MoBr<sub>4</sub>/β-Mo<sub>2</sub>N(001) (mixed Mo/N termination) / rev-vdW-DF2 / minimum Mo-Mo bond length between adsorbate and surface: 2.22 angstrom / nearest surface Mo distance from adsorbate Br: 2.65 angstrom / longest intra-adsorbate Mo-Br bond length: 2.63 angstrom
Mo(321) with adsorbed MoF<sub>2</sub> / rev-vdW-DF2 (remark: some starts fell apart, so it may be short-lived) / minimum Mo-Mo bond length between adsorbate and surface: 2.49 angstrom / nearest surface Mo distance from adsorbate F: 2.15 angstrom / longest intra-adsorbate Mo-F bond length: 2.07 angstrom